ordered Sn<sub>0.4</sub>Si<sub>0.1</sub>Ge<sub>0.5</sub> in Imm2, -1% biaxial strain in the (010) plane | PBEsol (remark: without LO-TO splitting) | highest Γ-point phonon frequency: 343 cm⁻¹